DFT results

DFT-r2SCAN gives an O atom (bonded to 2 In, 1 Ga and 1 Zn; 2.89 Å from the defect) at an O vacancy holding one H (charge +1; as H on metal; the missing O was bonded to 2 In and 2 Zn; nearest metals Zn at 2.0 Å, In at 2.1 Å, In at 2.4 Å, Zn at 2.5 Å and Zn at 3.5 Å) in amorphous In-Ga-Zn-O (In:Ga:Zn = 2:1:3) (remark: not checked against measurements; a learned potential made the glass; without the cell's charged background, about 0.2 eV higher per unit of positive charge; with the core hole its sign may differ) an initial-state chemical shift of the O 1s binding energy from its mean in the defect-free film of -0.06 eV and an initial-state O 1s core-level binding energy shift relative to the same atom in the defect-free structure of 0.10 eV.